Computed values

1. the reaction CH3CNC* → CH2CNC* + H* on Ru(10-15): harmonic transition-state theory on optB88-vdW//rev-vdW-DF2 (remark: the same calculation in rev-vdW-DF2 missed its lab check on barriers) log10 of the forward rate constant in s⁻¹ (200 °C) 7.2, log10 of the forward rate constant in s⁻¹ (300 °C) 8.1, log10 of the forward rate constant in s⁻¹ (400 °C) 8.8, log10 of the backward rate constant in s⁻¹ (300 °C, per site at unit coverages) 7.5
2. surface reaction CCHCHCCCHO_ads → CCHCHCCCO_ads + H_ads on single-crystal Mo(111): harmonic transition-state theory on RPBE//rev-vdW-DF2 log10 of the forward rate constant in s⁻¹ (200 °C) 8.1, log10 of the forward rate constant in s⁻¹ (300 °C) 9.0, log10 of the forward rate constant in s⁻¹ (400 °C) 9.7, log10 of the backward rate constant in s⁻¹ (300 °C, per site at unit coverages) 4.8
3. surface reaction HF_ads + O_ads → OH_ads + F_ads on Rh(211): harmonic transition-state theory on RPBE//rev-vdW-DF2 (remark: a lower minimum lies just before the saddle) log10 of the forward rate constant in s⁻¹ (200 °C, per site at unit coverages) 11.1, log10 of the forward rate constant in s⁻¹ (300 °C, per site at unit coverages) 11.1, log10 of the forward rate constant in s⁻¹ (400 °C, per site at unit coverages) 11.1
4. reaction Ir(EtCp)(chd)* + O* → Ir(chd)* + cyclo[C(CH2CH3)(O)CHCHCHCH]* on Ir(111), chd: 1,3-cyclohexadiene: harmonic transition-state theory on RPBE//rev-vdW-DF2 (remark: the path may rise further; only an estimate, as no saddle converged) log10 of the forward rate constant in s⁻¹ (200 °C, per site at unit coverages) 2.8, log10 of the forward rate constant in s⁻¹ (300 °C, per site at unit coverages) 4.6, log10 of the forward rate constant in s⁻¹ (400 °C, per site at unit coverages) 5.9, log10 of the backward rate constant in s⁻¹ (300 °C, per site at unit coverages) -12.6